Task: estimate the PBEsol ΔSCF on r²SCAN+rVV10 geometries result for an As atom (bonded to 3 H, and to Hf of the surface) of intact adsorbed AsH3 on fluorinated monoclinic HfO2(001), with 7.6 bridging F per nm² (coverage 0.95 per nm²) (remark: its lab check passed, but had no case like this; one of several forms of this termination; the surface is metastable, as it has a lower form; its calibration, in a metal, may not carry over).
Answer: BE(As 3d5/2) relative to E_vac of the surface prior to adsorption (single-line experimental calibration) 48.80 eV

Q: What does rev-vdW-DF2 give for the reaction Ti(CH3)Cl3* → TiCl3* + CH3* on Al-terminated Al3Ti(110) whose surface already holds 3.6 CH3CH(CH2)CH3 per nm² (supercell area of 1.4 nm²) (remark: the barrier may be too high, as the path starts above the reactants' lowest state; the layer rearranges into a higher form than its reference, and a lower one may exist; a lower path may have been missed; DFT didn't follow the whole path)?
A: The Ti-C bond length in the transition state (breaking bond) is 2.05 Å, the rigid-slab imaginary frequency at the first-order saddle point, given as a positive number is 40 1/cm and the ZPE difference between transition state and initial state is 0.00 eV.

Task: estimate the r2SCAN result for an In atom (bonded to 5 O; to 6 O without the defect; 2.17 Å from the defect) at an O vacancy holding one H (charge +1; as H on metal; the missing O was bonded to 3 In; nearest metals In at 2.1 Å, In at 2.2 Å, In at 2.3 Å, In at 3.1 Å and In at 3.2 Å) in amorphous-phase In2O3 (remark: such values missed their lab check, which had only other elements; a learned potential made the glass).
Answer: QCC C_Q for In-115 -239 MHz and η (EFG) 0.39

Task: estimate the HSE06 on r²SCAN geometries result for GaSb:Mg (F-43m, [Mg] = 1.1×10²¹ cm⁻³, 6.25% of the Ga sublattice) (ordered neutral dopants, r2SCAN+rVV10 lattice parameters of the pristine host, spin-orbit coupling neglected) (remark: this method missed its lab check).
Answer: blue shift of the absorption edge 0.716 eV, hole conductivity effective mass 0.366 m_e and intraband plasma frequency 2.03 eV